Calculated properties

compound	method	remark	DH_298 (bond dissociation enthalpy) [kJ mol⁻¹]
the gas-phase reaction SnCpMe3 → SnMe3 + Cp	r²SCAN-D4//PBE0-D3(BJ)	not checked against measurements	222.8